DFT results

Calculations on MoCl5 adsorbed on a full inhibitor layer of ethanol (bound by EtOH + OH* → C2H5O* + H2O; 5.4 per nm²) on amorphous Al2O3 surface with an OH density of 7.2 nm⁻² (1.11 nm² cell, gas at 10 Pa) with transition-state theory on HSE06-D3(BJ)//r2SCAN+rVV10 (remark: not checked against measurements; one patch of a glass that a learned potential made; the slab has a lower form; with estimated vibrations) yield a log₁₀ of the equilibrium fractional surface coverage of the undissociated molecule at 400 °C, reactions excluded of -8.7.

Calculations on MoCl5 adsorbed on a full inhibitor layer of (dimethylamino)trimethylsilane (bound by SiMe3(NMe2) + H* → SiC3H9* + C2H7N; 2.8 per nm²) on amorphous SiO2 with 4.1 OH per nm² (1.45 nm² cell, gas at 10 Pa) with transition-state theory on rev-vdW-DF2//r2SCAN+rVV10 (remark: not checked against measurements; one patch of a glass that a learned potential made; the slab has a lower form; with estimated vibrations) yield a log₁₀ of the equilibrium fractional surface coverage of the undissociated molecule at 400 °C, reactions excluded of -9.7.

With transition-state theory on r2SCAN+rVV10, we obtain for MoOCl4 adsorbed on a full inhibitor layer of butanethiol (bound by BuSH → C4H9S* + ½ H2; 5.6 per nm²) on TiN(100) (clean surface) (1.78 nm² cell, gas at 10 Pa) (remark: not checked against measurements; its electronic state is in doubt; the adsorbed precursor is ionized, so this holds only at about one per cell; the reference layer relaxed to a lower form; with estimated vibrations) a log₁₀ of the equilibrium fractional surface coverage of the undissociated molecule at 400 °C, reactions excluded of -4.6.

Calculations on (cyclopentadienyl)tris(dimethylamido)hafnium adsorbed on a full inhibitor layer of ethanethiol (bound by EtSH + OH* → C2H5S* + H2O; 3.3 per nm²), less one molecule per cell, on amorphous HfO2 surface with an OH density of 6.7 nm⁻² (1.19 nm² cell, gas at 10 Pa) with transition-state theory on rev-vdW-DF2//r2SCAN+rVV10 (remark: not checked against measurements; one patch of a glass that a learned potential made; with estimated vibrations) yield a log₁₀ of the equilibrium fractional surface coverage of the undissociated molecule at 250 °C, reactions excluded of -5.8.

Calculations on MoO2Cl2 adsorbed on a full inhibitor layer of butanethiol (bound by BuSH + OH* → C4H9S* + H2O; 2.7 per nm²), less one molecule per cell, on amorphous TiO2 surface with an OH density of 4.1 nm⁻² (1.46 nm² cell, gas at 10 Pa) with transition-state theory on HSE06-D3(BJ)//r2SCAN+rVV10 (remark: not checked against measurements; one patch of a glass that a learned potential made; with estimated vibrations) yield a log₁₀ of the equilibrium fractional surface coverage of the undissociated molecule at 400 °C, reactions excluded of -2.7.

Calculations on dicarbonyl(methylcyclopentadienyl)(nitrosyl)molybdenum adsorbed on a full inhibitor layer of acetylacetone (enol) (bound by Hacac → C5H7O2* + ½ H2; 3.3 per nm²), less one molecule per cell, on bare (110) face of molybdenum (1.54 nm² cell, gas at 10 Pa) with transition-state theory on optB88-vdW//r2SCAN+rVV10 (remark: not checked against measurements; with estimated vibrations) yield a log₁₀ of the equilibrium fractional surface coverage of the undissociated molecule at 250 °C, reactions excluded of -7.2.

Calculations on methoxo(methyl)bis(methylcyclopentadienyl)hafnium adsorbed on hydroxylated monoclinic ZrO2(-111), with 4.5 bridging OH per nm² (1.33 nm² cell, gas at 10 Pa) with transition-state theory on r2SCAN+rVV10 (remark: not checked against measurements; includes a rearrangement of the surface) yield a log₁₀ of the equilibrium fractional surface coverage of the undissociated molecule at 250 °C, reactions excluded of -3.2.

With transition-state theory on optB88-vdW//r2SCAN+rVV10, we obtain for Hf(NO3)4 adsorbed on a full inhibitor layer of aniline (bound by aniline → C6H6N* + ½ H2; 5.4 per nm²) on bare Cu(111) (1.48 nm² cell, gas at 10 Pa) (remark: not checked against measurements; with estimated vibrations) a log₁₀ of the equilibrium fractional surface coverage of the undissociated molecule at 250 °C, reactions excluded of -8.3.

With transition-state theory on r2SCAN+rVV10, we obtain for tricarbonyl(trimethylenemethane)ruthenium adsorbed on a full inhibitor layer of 3-hexyne (bound by hexyne → C6H9* + ½ H2; 3.2 per nm²) on bare Ru(0001) (1.57 nm² cell, gas at 10 Pa) (remark: not checked against measurements; with estimated vibrations) a log₁₀ of the equilibrium fractional surface coverage of the undissociated molecule at 250 °C, reactions excluded of -10.1.

With transition-state theory on HSE06-D3(BJ)//r2SCAN+rVV10, we obtain for H2O adsorbed on a full inhibitor layer of acetylacetone (enol) (bound by Hacac + OH* → C5H7O2* + H2O; 2.8 per nm²) on wurtzite-type CoO(0001) surface with a bridging OH coverage of 5.7 nm⁻² (model of the native oxide of Co) (1.40 nm² cell, gas at 10 Pa) (remark: r2SCAN+rVV10 missed its lab check on layers' densities and losses; includes a rearrangement of the surface) a log₁₀ of the equilibrium fractional surface coverage of the undissociated molecule at 250 °C, reactions excluded of -4.3.

With transition-state theory on optB88-vdW//r2SCAN+rVV10, we obtain for MoCl5 adsorbed on a full inhibitor layer of acetic acid (bound by AcOH + OH* → C2H3O2* + H2O; 5.6 per nm²), less one molecule per cell, on native copper oxide modeled as Cu2O(100) with 5.6 bridging OH nm⁻² (1.43 nm² cell, gas at 10 Pa) (remark: not checked against measurements; with estimated vibrations) a log₁₀ of the equilibrium fractional surface coverage of the undissociated molecule at 400 °C, reactions excluded of -5.7.

Calculations on tetrakis(tert-butoxo)hafnium adsorbed on AlN(0001), with NH2 on three in four of the top Al atoms and NH3 on the rest (1.00 nm² cell, gas at 10 Pa) with transition-state theory on ωB97M-V//r2SCAN+rVV10 (remark: not checked against measurements; crowded by its periodic images; the polar slab has an unscreened field) yield a log₁₀ of the equilibrium fractional surface coverage of the undissociated molecule at 250 °C, reactions excluded of -4.0.

Calculations on MoCl5 adsorbed on a full inhibitor layer of butanal (bound by butanal → C4H7O* + H*; 3.8 per nm²) on clean C54-TiSi2(001) (1.57 nm² cell, gas at 10 Pa) with transition-state theory on rev-vdW-DF2//r2SCAN+rVV10 (remark: not checked against measurements; the inhibitors move aside, over an unknown barrier; the slab has a lower form; with estimated vibrations) yield a log₁₀ of the equilibrium fractional surface coverage of the undissociated molecule at 400 °C, reactions excluded of 0.0.

Calculations on bis(ethylbenzene)molybdenum adsorbed on a full inhibitor layer of butanal (bound by butanal → C4H8O*; 0.9 per nm²) on amorphous Si3N4 with 4.3 NH2 and 4.3 NH per nm² (1.16 nm² cell, gas at 10 Pa) with transition-state theory on optB88-vdW//r2SCAN+rVV10 (remark: not checked against measurements; crowded by its periodic images; one patch of a glass that a learned potential made; the slab has a lower form; with estimated vibrations) yield a log₁₀ of the equilibrium fractional surface coverage of the undissociated molecule at 250 °C, reactions excluded of -2.2.

Calculations on SiH2Cl2 adsorbed on germanium (100) surface, 2×1 dimer reconstruction, with one hydrogen atom on each dimer atom (1.28 nm² cell, gas at 10 Pa) with transition-state theory on ωB97M-V//r2SCAN+rVV10 (remark: not checked against measurements) yield a log₁₀ of the equilibrium fractional surface coverage of the undissociated molecule at 250 °C, reactions excluded of -8.4.

Calculations on 3-hexyne adsorbed on silicon (100) surface, 2×1 dimer reconstruction, with one hydrogen atom on each dimer atom (1.18 nm² cell, gas at 10 Pa) with transition-state theory on rev-vdW-DF2//r2SCAN+rVV10 (remark: not checked against measurements) yield a log₁₀ of the equilibrium fractional surface coverage of the undissociated molecule at 250 °C, reactions excluded of -9.3.